Task: estimate the DFT-r2SCAN result for I-Cu2WS4.
Answer: density 4.69 g/cm³, energy above competing phases 7 meV/atom and cohesive energy 4.48 eV/atom

Task: estimate the DFT-r2SCAN result for H4 K2 Pd1 [I4/mmm].
Answer: mean energy to give off all its H2 1.21 eV per molecule and mass that it can give off as H2 2.14 %